Simulation summary

Calculations on an O atom (bonded to 3 Ga at 1.84 to 1.98 Å) in a-InGaZnO (In:Ga:Zn = 1:4:1) (pristine, quenched model 3) with LAK on r2SCAN geometries (remark: such values missed their lab check; a learned potential made the glass) yield a C_Q(¹⁷O) of 4.86 MHz.
With rev-vdW-DF2, we obtain for AlH(CH3)2 on Al/Co-terminated CoAl(110) with 6.6 preadsorbed CH3 per nm² (in-plane cell area 0.91 nm²) (remark: the layer rearranges into a higher form than its reference, and a lower one may exist) a net QTAIM charge on the adsorbate of 0.16 e, an adsorption-induced work function change of 0.23 eV and an ω_max of the adsorbate (harmonic) of 2999 cm^-1.